Computed values

At the r2SCAN on HSE06 geometries level, the F_O–Al_Si pair in α-quartz silicon(IV) oxide (charge -1, spin 1/2, about C1 symmetry, nucleus: O with 1 Si at 1.58 Å and 1 Al at 1.73 Å, 3.31 Å from the atom with the most spin) (remark: this charge is never the stable one; in a test radical the isotropic part was over 25% off the all-electron value) shows a ¹⁷O A_iso of -47.9 MHz and an anisotropic ¹⁷O hyperfine coupling constant b (A∥ = a + 2b) of -3.11 MHz. According to HSE06, interstitial O in monoclinic HfO2 (P21/c) (charge +1, spin 1/2, about C1 symmetry, nucleus: O with 1 O at 1.38 Å and 3 Hf at 2.17 to 2.34 Å, 1.38 Å from the atom with the most spin) has a ¹⁷O A_iso of -18.4 MHz, an anisotropic ¹⁷O hyperfine coupling constant b (A∥ = a + 2b) of -29.7 MHz, a quadrupolar coupling constant χ of oxygen-17 of -15.7 MHz, a η of 0.25, a ∫(ρ↑ − ρ↓) dV over the atom's Voronoi cell of 0.142 electrons and an atomic s spin population ρs (PAW sphere) of 0.003 electrons.